Re on Cd's site in wurtzite CdSe in P63mc was studied in r²SCAN+rVV10 (remark: this charge state isn't settled), where its Bader charge on Re for defect charge state q = +2 equals 0.97 e.